Q: What does GGA-PBEsol give for V2Y2O7 in Fd-3m, cubic (+0.75% biaxial strain in the (111) plane)?
A: The cell volume per atom is 11.3 Å³/atom.

Q: What does HSE give for SiGe7 in P-4m2?
A: The calculated energy gap is 0.88 eV.

Q: What does DFT-LDA give for Pb5S2SeTe2 in I4mm, tetragonal (at 2 GPa)?
A: The cell volume per atom is 28.1 Å³/atom.

Task: estimate the r²SCAN result for Sn6CuAu3Ni2 in P-31c, trigonal.
Answer: density 10.34 g cm⁻³, avg. NN distance rNN 2.629 Å, a 7.190 Å and c-axis length 10.65 Å

Q: What does MACE-MPA-0 (machine-learned potential) give for Ta2NaKO6 in Amm2, orthorhombic (+1.5% biaxial strain in the (001) plane)?
A: The energy difference ΔE with respect to the unstrained lattice is 6.148 meV/atom and the average in-plane normal stress (+ tensile, − compressive) is 5.010 GPa.

Task: estimate the r²SCAN result for CuLuBaS2Te in Cmcm, orthorhombic.
Answer: formation energy per atom -1.72 eV/atom

Q: What does rVV10 give for C6H14Fe2N4O4Se2 in P-1, triclinic?
A: The directional harmonic mean hole mass ⟨1/mh*⟩⁻¹ is 2.289 m_0, the GH is 3.78 GPa, the Young's modulus E in the Hill approximation is 10.26 GPa and the Poisson's ratio (Hill) is 0.357.

Task: estimate the HSE result for GaCuTeS in Cc, monoclinic (+2% biaxial strain in the (001) plane).
Answer: cell volume per atom 23.3 Å³/atom

Task: estimate the r²SCAN result for Cr2Ti2HfN5 in R3m, rhombohedral (on the lattice of HfTi2Mo2N5) (remark: doubtful).
Answer: density of states within about 0.2 eV of the Fermi energy 0.301 states/eV per atom, spin polarization near the Fermi level -26.60 % and maximum site-projected spin moment 2.502 μB

Task: estimate the GGA-PBEsol result for Mn2CaCs2Te4 in C2/m, monoclinic (+1.6% biaxial strain in the (010) plane).
Answer: maximum site-projected spin moment 3.951 μB, energy difference ΔE with respect to the unstrained lattice 2.276 meV/atom and average in-plane normal stress (+ tensile, − compressive) 0.683 GPa

Task: estimate the B1WC result for Ag2SiS2Se in Imm2, orthorhombic.
Answer: calculated minimum vertical band gap 1.381 eV

Task: estimate the GGA-PBEsol result for SrKGeO3F in P-6m2, hexagonal.
Answer: density 3.333 g cm⁻³, avg. NN distance rNN 2.027 Å, a 5.780 Å, c-axis length 4.586 Å and Ge-site bond length averaged over the 3 nearest neighbours 1.696 Å

Q: What does rev-vdW-DF2 give for AlAsSiS in P3m1, trigonal (+1% biaxial strain in the (0001) plane, other dimensions held)?
A: The CBM effective mass is 0.52 m_0.

Q: What does DFT-LDA give for Au6LuY in Pmm2, orthorhombic (+1.5% uniaxial strain along [001])?
A: The density of states within about 0.2 eV of the Fermi energy is 0.329 states/eV per atom.

Task: estimate the HSE result for PdCs2S2 in Cmc2_1, orthorhombic (-1.2% biaxial strain in the (100) plane).
Answer: longest S–X distance (X = first-shell neighbor) 2.392 Å and out-of-plane strain ε⊥ for the (100) orientation 0.388 %

Q: What does MS2 give for BiTiCa2O6 in R3, rhombohedral (on the lattice of Ca2SnBiO6)?
A: The calculated energy gap is 0.00 eV.